## amorphous In-Ga mixed oxide with a molar In-to-Ga ratio of 1:2, Ga atom (bonded to 4 O at 1.78 to 1.87 Å), quenched sample no. 8, free of defects
r2SCAN results
remark: such values missed their lab check; a learned potential made the glass; the sign means little, as η is near 1
⁷¹Ga C_Q: -17.9 MHz
electric field gradient asymmetry parameter: 0.98

## amorphous multicomponent oxide with In, Ga and Zn cations in a mole ratio of 1:4:1, Ga atom (with a share of the trapped electrons; neighbours O at 1.93, 1.94 and 1.94 Å; nearest metal Ga at 2.42 Å; 5.1 Å from the defect) at an O vacancy holding one H (charge -1; as H on metal; the missing O was bonded to 2 Ga; nearest metals Ga at 1.9 Å, Ga at 2.3 Å, Zn at 2.6 Å, Ga at 2.9 Å and Zn at 3.0 Å)
r2SCAN results
remark: such values missed their lab check; a learned potential made the glass; metals trap two of the electrons, and in HSE06 such forms are almost never as stable as charge +1; the sign means little, as η is near 1
⁷¹Ga C_Q: -30.6 MHz
electric field gradient asymmetry parameter: 0.97